Calculated properties

harmonic transition-state theory on rev-vdW-DF2 run on elementary step SiH3F* + * → SiH2F* + H* on Mo(321) (remark: this method missed its lab check on barriers; it probably has a faster way to split) finished: base-10 logarithm of the forward reaction rate constant in s⁻¹ at 200 °C = 12.8, base-10 logarithm of the forward reaction rate constant in s⁻¹ at 300 °C = 12.8, base-10 logarithm of the forward reaction rate constant in s⁻¹ at 400 °C = 12.8, log10 of the reverse rate coefficient in s⁻¹ per surface site at 300 °C, for unit coverages of the reacting species = 3.3, log10 of the probability of reaction per surface impingement from the gas at 300 °C = 0.0
harmonic transition-state theory on rev-vdW-DF2 run on dissociation of adsorbed B2 into 2 B adatoms on the Si-terminated NiSi2(111) surface (remark: this method missed its lab check on barriers) finished: base-10 logarithm of the forward reaction rate constant in s⁻¹ at 200 °C = -3.8, base-10 logarithm of the forward reaction rate constant in s⁻¹ at 300 °C = -0.9, base-10 logarithm of the forward reaction rate constant in s⁻¹ at 400 °C = 1.2, log10 of the reverse rate coefficient in s⁻¹ per surface site at 300 °C, for unit coverages of the reacting species = 9.0
harmonic transition-state theory on rev-vdW-DF2 run on CHC* dissociation into CH* and C* on Ru(0001) with 3.9 preadsorbed O atoms per nm², 1.02 nm² of surface per periodic cell (remark: this method missed its lab check on clean surfaces' barriers) finished: base-10 logarithm of the forward reaction rate constant in s⁻¹ at 200 °C = 0.1, base-10 logarithm of the forward reaction rate constant in s⁻¹ at 300 °C = 2.3, base-10 logarithm of the forward reaction rate constant in s⁻¹ at 400 °C = 3.9, log10 of the reverse rate coefficient in s⁻¹ per surface site at 300 °C, for unit coverages of the reacting species = 4.7
harmonic transition-state theory on optB88-vdW//rev-vdW-DF2 run on reaction Ir(MeCp)(chd)* → Ir(cyclo[CH2CHCHCHCHCH])(MeCp)* + H* on Ir(111), chd: 1,3-cyclohexadiene (remark: the same calculation in rev-vdW-DF2 missed its lab check on barriers) finished: base-10 logarithm of the forward reaction rate constant in s⁻¹ at 200 °C = 9.0, base-10 logarithm of the forward reaction rate constant in s⁻¹ at 300 °C = 9.8, base-10 logarithm of the forward reaction rate constant in s⁻¹ at 400 °C = 10.4, log10 of the reverse rate coefficient in s⁻¹ per surface site at 300 °C, for unit coverages of the reacting species = -12.3, log10 of the probability of reaction per surface impingement from the gas at 300 °C = 0.0
harmonic transition-state theory on r2SCAN+rVV10//rev-vdW-DF2 run on the reaction RuF5* + AlCl3* → AlCl3F* + RuF4* on Al-terminated RuAl(100) (remark: the same calculation in rev-vdW-DF2 missed its lab check on barriers) finished: log10 of the forward reaction rate per site in s⁻¹ at unit coverages and 200 °C = 6.5, log10 of the forward reaction rate per site in s⁻¹ at unit coverages and 300 °C = 7.7, log10 of the forward reaction rate per site in s⁻¹ at unit coverages and 400 °C = 8.6, log10 of the reverse rate coefficient in s⁻¹ per surface site at 300 °C, for unit coverages of the reacting species = -12.1
harmonic transition-state theory on optB88-vdW//rev-vdW-DF2 run on H atom transfer from adsorbed COOH to the Si-terminated Mo3Si(110) surface, leaving CO2* (remark: the same calculation in rev-vdW-DF2 missed its lab check on barriers) finished: base-10 logarithm of the forward reaction rate constant in s⁻¹ at 200 °C = 4.4, base-10 logarithm of the forward reaction rate constant in s⁻¹ at 300 °C = 5.8, base-10 logarithm of the forward reaction rate constant in s⁻¹ at 400 °C = 6.8, log10 of the reverse rate coefficient in s⁻¹ per surface site at 300 °C, for unit coverages of the reacting species = 6.1
harmonic transition-state theory on rev-vdW-DF2 run on the reaction Rh(C2H5)F2* → Rh(C2H5)F* + F* on Al/Rh-terminated RhAl(110) (remark: this method missed its lab check on barriers) finished: base-10 logarithm of the forward reaction rate constant in s⁻¹ at 200 °C = 8.4, base-10 logarithm of the forward reaction rate constant in s⁻¹ at 300 °C = 9.2, base-10 logarithm of the forward reaction rate constant in s⁻¹ at 400 °C = 9.8, log10 of the reverse rate coefficient in s⁻¹ per surface site at 300 °C, for unit coverages of the reacting species = 7.1
harmonic transition-state theory on RPBE//rev-vdW-DF2 run on splitting of an adsorbed CCCC molecule into 2 C2 adspecies on Ni/Si-terminated NiSi(111) (remark: the saddle has no imaginary mode on a rigid slab) finished: base-10 logarithm of the forward reaction rate constant in s⁻¹ at 200 °C = -2.3, base-10 logarithm of the forward reaction rate constant in s⁻¹ at 300 °C = 0.5, base-10 logarithm of the forward reaction rate constant in s⁻¹ at 400 °C = 2.5, log10 of the reverse rate coefficient in s⁻¹ per surface site at 300 °C, for unit coverages of the reacting species = -1.2
harmonic transition-state theory on RPBE//rev-vdW-DF2 run on reaction Ir(Cp)* → Ir* + (Cp)* on Al/Ir-terminated IrAl(110) (remark: DFT didn't follow the whole path) finished: base-10 logarithm of the forward reaction rate constant in s⁻¹ at 200 °C = -7.9, base-10 logarithm of the forward reaction rate constant in s⁻¹ at 300 °C = -4.4, base-10 logarithm of the forward reaction rate constant in s⁻¹ at 400 °C = -1.9, log10 of the reverse rate coefficient in s⁻¹ per surface site at 300 °C, for unit coverages of the reacting species = 8.6
harmonic transition-state theory on optB88-vdW//rev-vdW-DF2 run on MoOCl2(ads) → MoOCl(ads) + Cl(ads) on tetragonal MoSi2(110) (Mo/Si termination) (remark: the same calculation in rev-vdW-DF2 missed its lab check on barriers; the saddle has no imaginary mode on a rigid slab) finished: base-10 logarithm of the forward reaction rate constant in s⁻¹ at 200 °C = 11.2, base-10 logarithm of the forward reaction rate constant in s⁻¹ at 300 °C = 11.6, base-10 logarithm of the forward reaction rate constant in s⁻¹ at 400 °C = 11.8, log10 of the reverse rate coefficient in s⁻¹ per surface site at 300 °C, for unit coverages of the reacting species = 11.1
harmonic transition-state theory on r2SCAN+rVV10//rev-vdW-DF2 run on surface reaction Ti(NH2)F(ads) + H(ads) → Ti(NH2)(ads) + HF(ads) on N/Ti-terminated TiN(100) (remark: the same calculation in rev-vdW-DF2 missed its lab check on barriers; freeing the products takes more than this barrier; a much lower path may exist; a reactant or product has no intact minimum) finished: log10 of the forward reaction rate per site in s⁻¹ at unit coverages and 200 °C = -17.1, log10 of the forward reaction rate per site in s⁻¹ at unit coverages and 300 °C = -11.8, log10 of the forward reaction rate per site in s⁻¹ at unit coverages and 400 °C = -8.1
harmonic transition-state theory on RPBE//rev-vdW-DF2 run on elementary step SiH3Cl* → SiH2Cl* + H* on the Si termination of C54-TiSi2(111) at 8.8 nm⁻² Si precoverage, 1.36 nm² of surface per periodic cell (remark: the reactant is unbound in this method, so this means little) finished: base-10 logarithm of the forward reaction rate constant in s⁻¹ at 200 °C = 0.8, base-10 logarithm of the forward reaction rate constant in s⁻¹ at 300 °C = 2.7, base-10 logarithm of the forward reaction rate constant in s⁻¹ at 400 °C = 4.0